Calculated properties

## amorphous Ta2O5 with 4.7 OH per nm², C atom (in C8H19N2Ta; bonded to 2 H, N and C; C-N 1.47 Å, C-C 1.52 Å) of the adsorbed product of the step O-H* + O-Ta(NtBu)(NEt2)2* → (O)2Ta(NtBu)(NEt2)* + HNEt2 (earlier: Ta(NtBu)(NEt2)3 binds at O-H and loses NEt2 as HNEt2), coverage 0.79 per nm²
PBEsol ΔSCF on r2SCAN+rVV10 geometries results
remark: not checked against measurements; one small patch, and a learned potential made the glass; the surface is metastable, as it has a lower form; the product may have lower forms
core-level C 1s binding-energy shift (relative to C bonded to 2 H, N and C in gaseous Ta(NtBu)(NEt2)3, a mean over 6 such atoms): -0.81 eV

## O-covered Mo(110) (0.50 ML, threefold sites, 2×1), C atom (in C4H10N; bonded to 3 H and C; C-C 1.51 Å) of reacted Hf(NEt2)4 (split into C12H30HfN3 (on O) and C4H10N (on Mo)), adsorption density 0.55 nm⁻²
RPBE ΔSCF on r2SCAN+rVV10 geometries results
remark: not checked against measurements; other products may be lower
core-level C 1s binding-energy shift (relative to C bonded to 3 H and C in gaseous Hf(NEt2)4, after adding the adsorbate-free surface's work function): -0.54 eV

## pristine (-111) facet of m-HfO2, C atom (in C2H6N; bonded to 3 H and N; one of 4 alike) of the adsorbed product of the step Hf(NMe2)3* → Hf(NMe2)2* + NMe2* (earlier: Hf(NMe2)4 dissociates at its bond to NMe2), adsorption density 0.76 nm⁻²
r2SCAN ΔSCF on r2SCAN+rVV10 geometries results
remark: not checked against measurements; the product may have lower forms
C 1s CLS referenced to C bonded to 3 H and N in free Hf(NMe2)4, average of 8 like atoms: -0.75 eV
initial-state component of the C 1s core-level shift (CLS) with respect to C bonded to 3 H and N in the free Hf(NMe2)4 molecule, averaged over the 8 such atoms: 0.46 eV
ΔE_FS for C 1s relative to C bonded to 3 H and N in gaseous Hf(NMe2)4, mean of 8 such atoms: -1.21 eV

## clean β-Si3N4(10-10) surface, C atom (bonded to 3 H and C; C-C 1.52 Å) of intact adsorbed ZnEt2, adsorption density 0.76 nm⁻²
HSE06 ΔSCF on r2SCAN+rVV10 geometries results
remark: not checked against measurements; at best metastable, as a reacted form is lower
C 1s binding energy shift vs. C bonded to 3 H and C in gas-phase DEZ: -0.40 eV

## hydroxyl-covered wurtzite-type ZnO(0001) bearing 5.6 bridge-bonded OH groups per square nanometer, C atom (bonded to 3 H and N; one of 2 alike) of intact adsorbed SiMe3(NMe2), adsorption density 0.92 nm⁻²
PBEsol ΔSCF on r2SCAN+rVV10 geometries results
remark: not checked against measurements; the slab has an unscreened polarization field; a bond of the surface opens
ΔBE(C 1s) vs. C bonded to 3 H and 1 N in Me3SiNMe2(g): -1.92 eV

## bare Ge(100), with buckled dimers (p(2×2)), C atom (bonded to 2 O and C) of intact adsorbed EtCOOH, coverage 0.78 per nm²
r2SCAN ΔSCF on r2SCAN+rVV10 geometries results
remark: not checked against measurements; less sure, as electrons probably drifted into a level that the hole pulls down
C 1s core-level shift relative to C bonded to 2 O and C in gas-phase EtCOOH: -1.77 eV
final-state (screening) part of the C 1s shift (relative to C bonded to 2 O and C in gaseous EtCOOH): -3.66 eV

## amorphous SiO2 bearing 4.1 OH groups per square nanometer, C atom (in a molecule with no bond to the surface; bonded to 3 C and Ru; one of 3 alike) of intact adsorbed (2,4-dimethylpentadienyl)(ethylcyclopentadienyl)ruthenium, adsorption density 0.69 nm⁻²
HSE06 ΔSCF on r2SCAN+rVV10 geometries results
remark: not checked against measurements; one small patch, and a learned potential made the glass; the surface is metastable, as it has a lower form
core-level C 1s binding-energy shift (relative to C bonded to 3 C and Ru in gaseous Ru(EtCp)(dmpd), a mean over 3 such atoms): 0.23 eV

## bare (111)-oriented iridium surface, C atom (bonded to 3 H and Si; one of 3 alike) of intact adsorbed SiMe3(OH), adsorption density 0.98 nm⁻²
r2SCAN ΔSCF on r2SCAN+rVV10 geometries results
remark: not checked against measurements
core-level C 1s binding-energy shift (relative to C bonded to 3 H and Si in gaseous SiMe3(OH), after adding the adsorbate-free surface's work function): -0.56 eV
initial-state part of the C 1s shift (relative to C bonded to 3 H and Si in gaseous SiMe3(OH), after adding the adsorbate-free surface's work function): 1.28 eV
final-state (screening) part of the C 1s shift (relative to C bonded to 3 H and Si in gaseous SiMe3(OH), after adding the adsorbate-free surface's work function): -1.84 eV

## bare CoSi2(111), ending in a Si-Co-Si trilayer, C atom (bonded to 3 H and C; one of 3 alike) of intact adsorbed tBuOH, coverage 0.91 per nm²
PBEsol ΔSCF on r2SCAN+rVV10 geometries results
remark: not checked against measurements; the hole is probably overscreened in this small cell
core-level C 1s binding-energy shift (relative to C bonded to 3 H and C in gaseous tBuOH, after adding the adsorbate-free surface's work function): -0.20 eV

## pristine (001) facet of m-ZrO2, C atom (in C5H7O2; bonded to O and 2 C; one of 2 alike) of reacted acetylacetone (enol) (split into C5H7O2 (on Zr) and H (on O)), adsorption density 0.93 nm⁻²
HSE06 ΔSCF on r2SCAN+rVV10 geometries results
remark: not checked against measurements; the surface is metastable, as it has a lower form; other products may be lower; less sure, as electrons probably drifted into a level that the hole pulls down
C 1s core-level shift (CLS) vs. C bonded to O and 2 C in gas-phase Hacac (C–O 1.25 Å, C–C 1.43–1.50 Å): 0.16 eV

## Ru(0001) fully covered with fcc-site H, C atom (in C8H23N2Si; bonded to 2 H, N and C; C-N 1.50 Å, C-C 1.51 Å; one of 2 alike) of reacted SiH2(NEt2)2 (turned into C8H23N2Si (with H from the slab, on Ru)), adsorption density 0.63 nm⁻²
PBEsol ΔSCF on r2SCAN+rVV10 geometries results
remark: not checked against measurements; other products may be lower
core-level C 1s binding-energy shift (relative to C bonded to 2 H, N and C in gaseous SiH2(NEt2)2, after adding the adsorbate-free surface's work function): 0.39 eV

## bare (111)-oriented copper surface, C atom (bonded to 3 H and O; one of 3 alike) of intact adsorbed SiPh(OMe)3, adsorption density 0.67 nm⁻²
PBEsol ΔSCF on r2SCAN+rVV10 geometries results
remark: not checked against measurements
core-level C 1s binding-energy shift (relative to C bonded to 3 H and O in gaseous SiPh(OMe)3, after adding the adsorbate-free surface's work function): -0.70 eV

## bare C54-TiSi2(001), C atom (in C6MoO5; bonded to O and Mo; C-O 1.15 Å, C-Mo 2.05 Å; one of 4 alike) of reacted Mo(CO)6 (split into C6MoO5 (on Si and Ti) and O (on Si and Ti)), coverage 0.64 per nm²
RPBE ΔSCF on r2SCAN+rVV10 geometries results
remark: not checked against measurements; the thin slab distorts; the surface is metastable, as it has a lower form; other products may be lower
C 1s core-level shift (work function of the adsorbate-free surface added) with respect to C bound to O and Mo in gaseous molybdenum hexacarbonyl: -3.49 eV

## TiO2(001) (anatase, hydroxylated, terminal OH at 4.7 nm⁻²), C atom (bonded to 2 H and 2 C) of intact adsorbed Si(nPr)Cl3, adsorption density 0.78 nm⁻²
PBEsol ΔSCF on r2SCAN+rVV10 geometries results
remark: not checked against measurements; the real surface's full reconstruction is left out
core-level C 1s binding-energy shift (relative to C bonded to 2 H and 2 C in gaseous Si(nPr)Cl3): -1.16 eV

## bare (111)-oriented aluminum surface, C atom (in CH3; bonded to 3 H, and to Al of the surface) of the adsorbed product of the step GaMe3 → GaMe2* + Me*, adsorption density 0.91 nm⁻²
r2SCAN ΔSCF on r2SCAN+rVV10 geometries results
remark: not checked against measurements; the product may have lower forms
ΔBE(C 1s) vs. C bonded to 3 H and Ga in GaMe3(g) (adsorbate-free surface work function added): -2.43 eV
initial-state part of the C 1s shift (relative to C bonded to 3 H and Ga in gaseous GaMe3, after adding the adsorbate-free surface's work function): 0.01 eV
final-state (screening) part of the C 1s shift (relative to C bonded to 3 H and Ga in gaseous GaMe3, after adding the adsorbate-free surface's work function): -2.44 eV

## bare (111)-oriented palladium surface, C atom (bonded to 3 C, and to Pd of the surface) of intact adsorbed Ru(EtCp)2, adsorption density 0.95 nm⁻²
RPBE ΔSCF on r2SCAN+rVV10 geometries results
remark: not checked against measurements; partly dissociated, with a bond stretched by over 18%
core-level C 1s binding-energy shift (relative to C bonded to 3 C and Ru in gaseous Ru(EtCp)2, after adding the adsorbate-free surface's work function): -0.78 eV